First-principles data

crystal; symmetry; case; functional; remark; result
an extra H atom in amorphous Ru80P20; -; in one cell, at the most stable site, with nearby atoms Ru 1.74, Ru 1.83, Ru 2.11 Å away; DFT-r2SCAN; a learned potential made the glass; "lowest of the three H vibrational frequencies with host atoms fixed 576 1/cm; ν2 of H (fixed host, ν1 ≤ ν2 ≤ ν3) 999 1/cm; highest of the three H vibrational frequencies with host atoms fixed 1244 1/cm"
4H-silicon carbide; P63mc; pair made of phosphorus incorporated on the silicon sublattice and vanadium incorporated on the silicon sublattice, 4H polytype, charge +1, spin 1/2, on the quasi-cubic site of Si and the quasi-cubic site of Si, about C1 symmetry, nucleus: P with 4 C at 1.78 to 1.82 Å, part of the defect, 3.12 Å from the atom with the most spin; PBEsol on HSE06 geometries; "the isotropic part lacks core polarization; in a test radical the isotropic part was over 25% off the all-electron value"; "³¹P Fermi contact hyperfine constant 135 MHz; dipolar ³¹P hyperfine coupling T (A∥ = A_iso + 2T) 6.14 MHz"
ordered Hf0.5Zr0.5O2; Pc; fluorine–hydrogen complex (F_O–H_i), 1Hf+2Zr-coordinated O site (mean 2.11 Å), net spin polarization 1 μB in the +1 charge state and 0 μB in the 0 charge state, +1 state taken in its metastable configuration; DFT-HSE06; "one charge is never the lowest (negative U); such values missed their lab check"; 0 K emission peak width (FWHM) for capture of a CBM electron by the +1 charge state 0.63 eV
amorphous In-Zn oxide (In:Zn = 5:1); -; O atom (neighbours Zn at 1.92 Å (which has 4 O), In at 2.12 Å (5 O), In at 2.20 Å (6 O)), defect-free, quenched sample 3, 1 eV broadening, energy scale calibrated to ZnO's measured peak; r2SCAN with half a core hole; "such values missed their lab check; a learned potential made the glass"; "X-ray absorption onset E_onset at the O K edge (0.25 Mb criterion) 530.71 eV; center of mass of the O K-edge XAS spectrum between 528 and 548 eV 538.58 eV; 1st peak energy in O K-XANES (of 2 peaks) 532.7 eV; energy of the 2nd of 2 peaks in the O K-edge XANES 535.8 eV"
GaN (gallium nitride); -; arsenic–nitrogen complex (As_N–N_i), total magnetic moment 0 μB for q = +3 and 1 μB for q = +2; DFT-r2SCAN; "it has rearranged away from the named sites; one charge is never the lowest (negative U); this method missed its lab check"; "(+3/+2) defect level above the top of the valence band 0.87 eV; (+3/+2) defect level below the bottom of the conduction band 1.49 eV"
reaction in which H2SO5 in water oxidizes the silicon–germanium bond of the SiGe model cluster SiH3-GeH3; -; 3 extra explicit H2O, preassociated etchant at 1 mol/L, concerted oxidation; B3LYP-D4/C-PCM; "this method missed its lab check; ωB97M-V's barriers for Ge and SiGe are far above those from measured etch rates"; ΔG(lower → upper point) at T = 25 °C using the barrier-determining pair from ωB97M-V 120.1 kJ mol⁻¹
clean Si(001)-(2×1) under +1.5% biaxial strain; -; reaction Sn (adatom) + Si (top layer) → Sn (top layer) + Si (adatom) (an adatom's exchange into the top layer), 2.44 nm² slab cell; transition-state theory on RPBE//r2SCAN+rVV10; "not checked against measurements; a higher saddle may lie on the way; its electronic state is in doubt"; "lg(k/s⁻¹) at 400 °C 4.3; lg(k/s⁻¹) at 600 °C 6.2; lg(k/s⁻¹) at 800 °C 7.5; lg(k/s⁻¹) at 1000 °C 8.3"
amorphous Y2Si2O7; -; reaction Si-O + NH3 → Si-NH2 + H-O of one molecule with one Si-O bond, at one 1.61 Å bond picked for a low transition state, with the attacked Si bonded to 4 O, and the leaving O to 1 Si and 2 Y at angles of 120° and 130° to the bond; rev-vdW-DF2 on r2SCAN+rVV10 geometries; "barely checked against measurements; a learned potential made the glass; other bonds change too; probably about 0.2 eV too low, to judge by coupled cluster on molecules; the search is unsure in glasses with a metal; includes the molecule's move from another atom, where it may react more easily; the attacked bond doesn't fully break; a higher saddle may lie on the way"; Ea (from the molecule's lowest state next to the bond) 1.38 eV